Simulation summary

TaNiPt2 [I4/mmm] by r²SCAN -> elastic tensor component C11 372 GPa, elastic tensor component C12 231 GPa, elastic tensor component C13 217 GPa, elastic tensor component C33 413 GPa, elastic tensor component C44 142 GPa, elastic tensor component C66 187 GPa
Heusler InPd2Dy by r²SCAN -> rigidity modulus 35.0 GPa, elastic modulus 95.5 GPa, Poisson ratio 0.36, density ρ 10.7 g/cm³, bulk modulus −V(∂P/∂V) 116 GPa, universal anisotropy index (5G_V/G_R + K_V/K_R − 6) 0.20
calcium titanium niobium nitride (Ca3TiNb3N8) [R-3m, #166] by r²SCAN -> average volume per atom 12.5 A^3/atom
Rb3Nd2YO6 [C2/m] by r²SCAN -> shortest Y–O bond length 2.33 Å, shortest Nd–O bond length 2.41 Å, shortest Rb–O bond length 2.92 Å
Zr3IrPt2Al3 [P-62m], 193Ir Mössbauer spectrum by r²SCAN -> Ir IS vs. Ir metal 1.50 mm/s
VNiP [P-62m] by r²SCAN -> bulk elastic modulus 179 GPa
intermetallic CeTh3Bi4 [Cmmm, #65] by r2SCAN+rVV10 -> computed energy gap 0.00 eV
dysprosium rhenium carbide (Dy2ReC2) [Pnma, #62] by r²SCAN -> elastic tensor component C11 251 GPa, elastic tensor component C12 58.6 GPa, elastic tensor component C13 83.2 GPa, elastic tensor component C22 297 GPa, elastic tensor component C23 66.8 GPa, elastic tensor component C33 227 GPa
L12 Tl3U by r²SCAN -> rigidity modulus 27.5 GPa, elastic modulus 71.2 GPa, Poisson ratio 0.29, density ρ 13.1 g/cm³, bulk modulus −V(∂P/∂V) 57.4 GPa, universal anisotropy index (5G_V/G_R + K_V/K_R − 6) 0.19
thallium lanthanum uranium selenide (Tl3La2USe6) [C2/m, #12] by r2SCAN+rVV10 shifted to the HSE06 gap -> computed optical absorption onset relative to E_g 0.01 eV, absorption threshold for vertical transitions at α = 10 μm⁻¹ 1.71 eV, optical absorption coefficient for vertical transitions at a wavelength of 589 nm 10 per μm, photovoltaic efficiency limit of a 0.5 μm film from direct optical transitions 29.5 %
chromium cobalt ruthenium silicide (CrCoRuSi) [F-43m, #216] by r²SCAN -> net magnetization 0.75 μB per atom
Na4ReO5 [P-1] by r²SCAN -> electron density-of-states effective mass 7.0 m0, N_c at 300 K 4.6e+20 cm⁻³, energy separation to the next conduction band of the same spin 0.06 eV, energy separation to the opposite-spin conduction band minimum 0.32 eV, hole eff. mass 19 m0, density of states effective mass of holes 11 m0